{"formula": "cubic GaN", "case": "(110) plane strained biaxially by +2.4%, remaining dimensions unchanged", "xc": "PBEsol", "lowest optical phonon at the zone centre (negative if imaginary) [cm⁻¹]": 484.9, "mean electronic relative permittivity": 6.316, "long-wavelength refractive index (mean over directions)": 2.513, "lab value": "unstrained GaN (zincblende, F-43m): electronic permittivity 5.3 (300 K), refractive index 2.5 (at 413 nm)"}